Calculated properties

Cr2PAs (Pmn21), (100) surface, 6.2 Å film | PET-OMat-S (machine-learned potential) | surface energy 1.54 J/m2
Hf4ZrTi3S16 (P-3m1) | MACE-MPA-0+D3(BJ) (machine-learned potential) | volume 20.8 Å³/atom
rock-salt PbTe (Fm-3m), (001) surface, 12.9 Å film | optB88-vdW | ionization potential 4.91 eV [observed: PbTe (Fm-3m): ionisation energy = 4.9 eV (photoemission threshold)]
rhombohedral BiI6Sb (R3, rhombohedral) | PBE+D3(BJ) | lowest optical phonon at the zone centre (negative if imaginary) 35.14 cm⁻¹